First-principles data

Calculations on a Zn atom (bonded to 4 O; 3.99 Å from the defect) at an O vacancy holding two H (charge 0; as two H on metals; the missing O was bonded to 1 In, 1 Ga and 2 Zn; nearest metals Ga at 1.9 Å, Zn at 2.1 Å, Zn at 3.1 Å, In at 3.3 Å and In at 3.4 Å) in amorphous InGaZnO4 (cooled at 270 K/ps) with LAK on r2SCAN geometries (remark: such values missed their lab check; a learned potential made the glass; includes a lasting rearrangement of the glass) yield a ⁶⁷Zn C_Q of -15.4 MHz.

Calculations on a Zn atom (bonded to 4 O; 3.58 Å from the defect) at interstitial H (charge -1; as H on metal; nearest metals Ga at 1.6 Å, In at 2.2 Å, Zn at 3.2 Å, Zn at 3.3 Å and Zn at 3.3 Å) in amorphous In-Ga-Zn-O (In:Ga:Zn = 3:1:2) with LAK on r2SCAN geometries (remark: such values missed their lab check; a learned potential made the glass; usually not the lowest form at this charge) yield a ⁶⁷Zn C_Q of -27.5 MHz.

Calculations on a Zn atom (bonded to 3 O at 1.87 to 1.91 Å) in amorphous indium-zinc oxide (1:3 In:Zn) (sample 3, generated by quenching, no defect introduced) with r2SCAN with semicore states (remark: such values missed their lab check; a learned potential made the glass) yield a ⁶⁷Zn C_Q of 52.1 MHz.

Calculations on a Zn atom (bonded to 4 O at 1.86 to 2.13 Å) in amorphous In-Ga-Zn-O (In:Ga:Zn = 4:2:3) (sample 3, generated by quenching, no defect introduced) with HSE06 on r2SCAN geometries (remark: such values missed their lab check; a learned potential made the glass) yield a ⁶⁷Zn C_Q of 26.9 MHz.

With LAK on r2SCAN geometries, we obtain for a Zn atom (bonded to 4 O; 3.85 Å from the defect) at an O vacancy holding one H (charge -1; as H on metal; the missing O was bonded to 2 Ga and 2 Zn; nearest metals Ga at 1.1 Å, Ga at 1.7 Å, Zn at 2.5 Å, Ga at 3.2 Å and Zn at 3.4 Å) in amorphous gallium-zinc oxide (2:1 Ga:Zn) (remark: such values missed their lab check; a learned potential made the glass; metals trap two of the electrons, and in HSE06 such forms are almost never as stable as charge +1; includes a lasting rearrangement of the glass) a ⁶⁷Zn C_Q of 38.3 MHz.

Calculations on a Zn atom (bonded to 4 O; to 5 O without the defect; 2.92 Å from the defect) at interstitial H (charge -1; as H on metal; nearest metals Ga at 1.6 Å, Ga at 2.4 Å, Zn at 2.4 Å, Ga at 2.8 Å and Zn at 2.9 Å) in amorphous In-Ga-Zn-O (In:Ga:Zn = 1:3:2) with r2SCAN meta-GGA (remark: such values missed their lab check; a learned potential made the glass; usually not the lowest form at this charge; includes a lasting rearrangement of the glass) yield a ⁶⁷Zn C_Q of 31.4 MHz and a quadrupole asymmetry parameter η of 0.25.

Calculations on a Zn atom (bonded to 4 O; 3.00 Å from the defect) at an O vacancy (charge +2; the missing O was bonded to 1 In and 3 Zn; nearest metals Zn at 2.3 Å, Zn at 2.3 Å, Zn at 2.5 Å, In at 2.5 Å and Zn at 3.0 Å) in amorphous indium-zinc oxide (1:1 In:Zn) with r2SCAN meta-GGA (remark: such values missed their lab check; a learned potential made the glass) yield a ⁶⁷Zn C_Q of 20.5 MHz and a quadrupole asymmetry parameter η of 0.56.

Calculations on a Zn atom (bonded to 4 O; to 5 O without the defect; 2.54 Å from the defect) at an O vacancy holding one H (charge +1; as H on metal; the missing O was bonded to 2 In, 1 Ga and 1 Zn; nearest metals Ga at 2.0 Å, In at 2.3 Å, In at 2.5 Å, Zn at 2.5 Å and In at 3.4 Å) in amorphous In-Ga-Zn-O (In:Ga:Zn = 5:1:3) with LAK on r2SCAN geometries (remark: such values missed their lab check; a learned potential made the glass) yield a ⁶⁷Zn C_Q of 40.8 MHz.